Calculated properties

compound  space group  lab value  functional  AFQMC cohesive energy [eV atom⁻¹]  correlation fraction of the cohesive energy (E_coh^corr/E_coh) [%]
CaCd₂P₂  P-3m1  -  AFQMC on cohesion (with the RPA's size correction)  2.82  49
Mg₂AsN₃  Cmc2₁  -  AFQMC on cohesion (with the RPA's size correction)  4.136  50
Al2SbP  I-42d  -  AFQMC on cohesion (with the RPA's size correction)  3.866  43
ordered GaSb₀.₅P₀.₅  I-42d  -  AFQMC on cohesion (with the RPA's size correction)  3.40  50.6
β-BiAsO₄  -  -  AFQMC on cohesion (with the RPA's size correction)  4.27  59.8
Ga₂AlN₃  Imm2  -  AFQMC on cohesion (with the RPA's size correction)  4.991  41
cubic SrF2  Fm-3m  cohesive energy = 368.3 kcal/mol  AFQMC on cohesion (with the RPA's size correction)  5.368  24
MgAl₂SiN₄  I-42m  -  AFQMC on cohesion (with the RPA's size correction)  5.56  35.5
zircon-type ScPO₄  I4₁/amd  -  AFQMC on cohesion (with the RPA's size correction)  6.279  34
zincblende GaP  -  cohesive energy = 3.56 eV per atom (bulk 3D crystal)  AFQMC on cohesion (with the RPA's size correction)  3.76  45.7
Sr3AsP2  P-62m  -  AFQMC on cohesion (with the RPA's size correction)  3.69  42
BaSr₂(PO₄)₂  R-3m  -  AFQMC on cohesion (with the RPA's size correction)  5.80  34
MgGaAlTe₄  I-4  -  AFQMC on cohesion (with the RPA's size correction)  3.17  42.1
Ti₃SnO₈  Cmmm  -  AFQMC on cohesion (with the RPA's size correction)  6.15  43
Rb3AsS4  I-43m  -  AFQMC on cohesion (with the RPA's size correction)  3.21  43
Mg₂GeO₄  P-3m1  -  AFQMC on cohesion (with the RPA's size correction)  5.161  35
ScInSe₂  R-3m  -  AFQMC on cohesion (with the RPA's size correction)  4.30  41
Na₂O₂  P-62m  -  AFQMC on cohesion (with the RPA's size correction)  3.16  52.5
B20 OsSi  -  -  AFQMC on cohesion (with the RPA's size correction)  7.13  62
MgAl2GeN4  Pmn21  -  AFQMC on cohesion (with the RPA's size correction)  5.212  39
Zr₃GeO₈  I-42m  -  AFQMC on cohesion (with the RPA's size correction)  7.017  33
tetragonal LiBO₂  -  -  AFQMC on cohesion (with the RPA's size correction)  5.918  28
1T-ZrSe2  P-3m1  cohesive energy = 5.09 eV per atom (heats of formation)  AFQMC on cohesion (with the RPA's size correction)  5.39  39
CaMg₂As₂  P-3m1  -  AFQMC on cohesion (with the RPA's size correction)  3.28  38